We ran LAK on r²SCAN geometries on an O atom (bonded to 2 In, 1 Ga and 1 Zn; 3.61 Å from the defect) at interstitial H (charge -1; as H on metal; nearest metals Ga at 1.7 Å, Zn at 1.8 Å, Ga at 3.1 Å, In at 3.4 Å and In at 3.5 Å) in amorphous InGaZnO4 of low density (4.75 g/cm³) (remark: such values missed their lab check; a learned potential made the glass; usually not the lowest form at this charge) and found that its C_Q (e²qQ/h) of ¹⁷O is -1.63 MHz.